First-principles data

4H-carborundum, Fe on the Si site, polytype 4H, h site of the Si sublattice, defect charge +1, spin moment 1 μB / HSE06 (remark: from a small supercell, whose images affect the defect strongly) / Fe self-force constant along the softest principal axis 17.3 eV/Å² / on-site force constant of Fe along the intermediate principal axis 19.6 eV/Å² / maximum principal value of the onsite force-constant tensor Φii of the iron atom 22.1 eV/Å²
wurtzite aluminium nitride [P6₃mc], Fe interstitial, q = +1, 3 unpaired spins / r2SCAN / Fe self-force constant along the softest principal axis 12.5 eV/Å² / on-site force constant of Fe along the intermediate principal axis 19.6 eV/Å² / maximum principal value of the onsite force-constant tensor Φii of the iron atom 19.6 eV/Å²
diamond cubic Si [Fd-3m], interstitial Fe, neutral, 2 unpaired electrons / PBEsol (remark: from a small supercell, whose images affect the defect strongly) / Fe self-force constant (same in all directions) 5.1 eV/Å²
β-gallia [C2/m], Fe interstitial, q = +1, 3 unpaired spins / PBEsol (remark: rough, as an atom is too loosely held to be harmonic) / Fe self-force constant along the softest principal axis 4.4 eV/Å² / on-site force constant of Fe along the intermediate principal axis 9.0 eV/Å² / maximum principal value of the onsite force-constant tensor Φii of the iron atom 30.1 eV/Å²
IGZO [R3m], Fe on the Ga site, ordered approximant, q = +1 defect with 4 unpaired e⁻ / HSE06 / Fe self-force constant along the softest principal axis 22.7 eV/Å² / on-site force constant of Fe along the intermediate principal axis 22.7 eV/Å² / maximum principal value of the onsite force-constant tensor Φii of the iron atom 25.7 eV/Å²